AuGaS2 [R-3m]
functional: r2SCAN
lattice constant a: 3.605 Å
lattice constant c: 21.50 Å